r²SCAN run on Pb2Zn5S5Se2 [R3m] finished: electron effective mass = 0.90 m0